DFT results

gas-phase dissociative electron attachment e⁻ + Sc(vinyl)3 → Sc(vinyl)2 + C2H3⁻ | B2GP-PLYP-D3(BJ)//ωB97X-D3(BJ) (remark: not checked against measurements) | thermochemical threshold energy at 0 K 3.09 eV
free-standing (101) slab of polar orthorhombic (Pca21) Hf0.5Zr0.5O2 with 8 cation layers, polar axis c, Hf and Zr in alternate planes, with 1 NH3 taken up on each face per 37 Å² cell | r2SCAN+rVV10 (remark: not checked against measurements; includes the effect of the field from its faces' net charge; it may have no barrier to the lower form; only metastable) | excess stress per face along the cell's 5.04 Å edge (positive if tensile) -2.93 N/m | excess stress per face perpendicular to the cell's 5.04 Å edge (positive if tensile) 1.11 N/m | magnitude of the shear excess stress per face along the cell's 5.04 Å edge 0.50 N/m
wurtzite ZnO (P63mc), Mo on Zn's site, net spin 1 μB at charge +3 and 2 μB at charge +2 | HSE06 (remark: such values missed their lab check) | relaxation energy (charge +3, from the geometry of charge +2) 0.99 eV | Huang Rhys factor (charge +3, from the geometry of charge +2) 28 | effective phonon energy (charge +3, along the +3/+2 configuration coordinate) 32 meV | relaxation energy (charge +2, from the geometry of charge +3) 1.06 eV | Huang Rhys factor (charge +2, from the geometry of charge +3) 29 | effective phonon energy (charge +2, along the +3/+2 configuration coordinate) 32 meV
bare Si0.5Ge0.5(100) in the p(2×2) buckled-dimer reconstruction, C atom (bonded to H and 2 C, and to Si of the surface) of intact adsorbed RuCp2, coverage 0.82 per nm² | r2SCAN ΔSCF on r2SCAN+rVV10 geometries (remark: its lab check passed, but had no case like this; one random arrangement of the alloy; partly dissociated, with a bond stretched by over 18%) | core-level C 1s binding energy (from the vacuum level of the adsorbate-free surface, calibrated to one measured line) 289.25 eV
cerium(IV) oxide (Fm-3m, cubic), fluorite-type structure, in shear on (001) along [100], other stresses relaxed | r2SCAN (remark: not checked against measurements; in r2SCAN an instability sets in before the peak) | engineering shear strain at the peak stress 42 %
germanium-doped Hf0.75Zr0.25O2, monoclinic P21/c polymorph, 3.12% cation-site doping, stress-free, one quasi-random Hf23Zr8GeO64 cell | r2SCAN+rVV10 | density 8.950 g/cm³ | effective polar phonon frequency 346 cm-1
alpha-quartz germanium oxide, Mg-on-Ge substitution, net spin 0 μB at charge 0 and 1 μB at charge -1, in a metastable form at charge -1 | DD-r2SCAN (remark: it has rearranged away from the named sites; one vibration describes it poorly; from an extrapolated curve; such values missed their lab check) | Huang Rhys factor (charge -1, from the geometry of charge 0) 80
the reaction HfCp(NH)Cl3* → HfCpCl3* + NH* on Hf/N-terminated HfN(100) | harmonic transition-state theory on r2SCAN+rVV10//rev-vdW-DF2 (remark: the same calculation in rev-vdW-DF2 missed its lab check on barriers) | log10 of the forward rate constant in s⁻¹ (200 °C) -10.0 | log10 of the forward rate constant in s⁻¹ (300 °C) -6.1 | log10 of the forward rate constant in s⁻¹ (400 °C) -3.4 | log10 of the backward rate constant in s⁻¹ (300 °C, per site at unit coverages) 6.0